First-principles data

| Compound | System | Method | Remark | Solute binding energy at the most stable site relative to a substitutional site in bulk CuAl₂, negative if bound [eV] |
|---|---|---|---|---|
| Ti substituting for Al at the Σ5 (310)[001] symmetric tilt grain boundary in θ-CuAl2 | one solute atom per 0.91 nm² | DFT-PBEsol | not checked against measurements | -0.44 |